{"compound": "Si", "system": "tellurium–tellurium complex (Te(Si)–Te(Si)), charge +1, spin 1/2, about C3v symmetry, nucleus: Si with 4 Si at 2.36 Å, 4.48 Å from the atom with the most spin, mean of 3 alike", "method": "HSE", "remark": "probably depends on the cell's size; the isotropic part lacks core polarization", "²⁹Si A-tensor principal component of least magnitude [MHz]": -18.7, "intermediate-magnitude principal value of the ²⁹Si hyperfine tensor [MHz]": -18.9, "largest-magnitude principal value of the ²⁹Si hyperfine tensor [MHz]": -19.0}
{"compound": "zincblende CSi", "system": "aluminum–vacancy complex (Al(Si)–V(C)), 3C polytype, charge 0, spin 1/2, about Cs symmetry, nucleus: Si with 3 C at 1.86 to 1.91 Å, 3.22 Å from the atom with the most spin, mean of 2 alike", "method": "HSE", "remark": "the isotropic part lacks core polarization", "²⁹Si A-tensor principal component of least magnitude [MHz]": -75.0, "intermediate-magnitude principal value of the ²⁹Si hyperfine tensor [MHz]": -77.2, "largest-magnitude principal value of the ²⁹Si hyperfine tensor [MHz]": -107}
{"compound": "β-Si3N4", "space_group": "P63/m", "system": "vanadium (V, which isn't a vacancy) on Si's site, charge -1, spin 1, about Cs symmetry, nucleus: Si with 4 N at 1.67 to 1.75 Å, 3.07 Å from the atom with the most spin, mean of 2 alike", "method": "HSE", "remark": "the isotropic part lacks core polarization", "²⁹Si A-tensor principal component of least magnitude [MHz]": -8.06, "intermediate-magnitude principal value of the ²⁹Si hyperfine tensor [MHz]": -8.24, "largest-magnitude principal value of the ²⁹Si hyperfine tensor [MHz]": -9.83}
{"compound": "zircon-type HfO4Si", "system": "nitrogen–nitrogen complex (N(O)–N(O)), charge +1, spin 1/2, about C1 symmetry, nucleus: Si with 3 O at 1.62 Å and 1 N at 1.76 Å, 2.56 Å from the atom with the most spin", "method": "HSE", "remark": "a lower, rearranged state exists; the isotropic part lacks core polarization", "²⁹Si A-tensor principal component of least magnitude [MHz]": -55.2, "intermediate-magnitude principal value of the ²⁹Si hyperfine tensor [MHz]": -56.0, "largest-magnitude principal value of the ²⁹Si hyperfine tensor [MHz]": -75.6}
{"compound": "hexagonal La2O3", "space_group": "P-3m1", "system": "F on O's site next to Si on La's site, charge +1, spin 1/2, on the O site with 6 La at a mean 2.73 Å, about C1 symmetry, nucleus: Si with 4 O at 1.65 to 1.68 Å, part of the defect, 3.97 Å from the atom with the most spin", "method": "HSE", "remark": "this charge is never the stable one; the cell is far too small for this state; the isotropic part lacks core polarization", "²⁹Si A-tensor principal component of least magnitude [MHz]": -15.0, "intermediate-magnitude principal value of the ²⁹Si hyperfine tensor [MHz]": -15.2, "largest-magnitude principal value of the ²⁹Si hyperfine tensor [MHz]": -16.1}
{"compound": "GaP", "system": "silicon–silicon complex (Si(Ga)–Si(Ga)), charge +1, spin 1/2, about C2v symmetry, nucleus: Si with 4 P at 2.28 to 2.31 Å, part of the defect and with the most spin, mean of 2 alike", "method": "HSE", "remark": "the isotropic part lacks core polarization", "²⁹Si A-tensor principal component of least magnitude [MHz]": -325, "intermediate-magnitude principal value of the ²⁹Si hyperfine tensor [MHz]": -333, "largest-magnitude principal value of the ²⁹Si hyperfine tensor [MHz]": -366}
{"compound": "α-quartz O2Si", "space_group": "No. 154", "system": "hafnium–sodium complex (Hf(Si)–Na(i)), charge 0, spin 1/2, about C1 symmetry, nucleus: Si with 4 O at 1.58 to 1.64 Å, 3.52 Å from the atom with the most spin", "method": "HSE", "remark": "this charge is never the stable one; the isotropic part lacks core polarization", "²⁹Si A-tensor principal component of least magnitude [MHz]": -6.72, "intermediate-magnitude principal value of the ²⁹Si hyperfine tensor [MHz]": -7.11, "largest-magnitude principal value of the ²⁹Si hyperfine tensor [MHz]": -9.17}